NaHgSbO4 in I-4 by r2SCAN -> formation enthalpy -1.12 eV/atom
HgIn4P4S in R3m by optB88-vdW (remark: doubtful: it includes the strain energy of another functional's geometry) -> formation enthalpy -0.24 eV/atom
LaHfP2 in R-3m by PET-MAD-S 1.6 (machine-learned potential) -> formation enthalpy -1.57 eV/atom
IrAu3 in Pm-3m by r2SCAN-L -> formation enthalpy 0.35 eV/atom